According to DFT-PBEsol, bromargyrite (silver(I) bromide) has a bulk modulus of 53 GPa. Experiment gives it a bulk modulus of 40.7 GPa (298 K, adiabatic). At the DFT-PBEsol level, TlYSe$_{2}$ (R$\bar{3}$m, #166) shows a shear modulus (Hill average) of 26.10 GPa, a Young's modulus (Hill average) of 65.59 GPa, an elastic constant C11 of 78.84 GPa, an elastic constant C12 of 22.51 GPa and an elastic constant C13 of 30.91 GPa.